When NiMnFeO4 (nickel manganese iron oxide) in Imma is calculated with r2SCAN+U, the gap slope with pressure is 2.2 meV/GPa, the calculated gap slope with log volume is -0.41 eV, the calculated least direct gap slope with log volume is -0.66 eV, the log moment slope with log volume is 0.26 and the hydrostatic bulk modulus is 191 GPa.
When ZnInF4 (zinc indium fluoride) in P1 is calculated with r2SCAN, the gap slope with pressure is 59.5 meV/GPa, the calculated gap slope with log volume is -4.54 eV, the calculated least direct gap slope with log volume is -3.73 eV and the hydrostatic bulk modulus is 76.3 GPa.
We ran r2SCAN on Hf2Ru3Sb2 (hafnium ruthenium antimonide) in R3m and found that its gap slope with pressure is 7.0 meV/GPa, its calculated gap slope with log volume is -1.32 eV and its hydrostatic bulk modulus is 188 GPa.
We ran r2SCAN on ZnV4S8 (zinc vanadium sulfide) in F-43m and found that its gap slope with pressure is -32.2 meV/GPa, its calculated gap slope with log volume is 2.47 eV, its calculated least direct gap slope with log volume is 2.98 eV, its log moment slope with log volume is 0.37 and its hydrostatic bulk modulus is 76.8 GPa.